1. an O vacancy with added H and F near the interface of amorphous Al2O3 on bixbyite In2O3(001), 0.1 Å into the amorphous Al2O3 from interface 1: DFT-HSE06 (remark: one site in one model; a nearby site is lower; a lower state of another sort isn't counted; a lower structure may be missing; not checked against measurements) passivation reaction energy (negative if exothermic) exchanging atoms with H2 molecules and F2 molecules (Fermi level at mid-gap of bixbyite In2O3) -5.05 eV, passivation reaction energy (negative if exothermic) from HF (Fermi level at mid-gap of bixbyite In2O3) -2.15 eV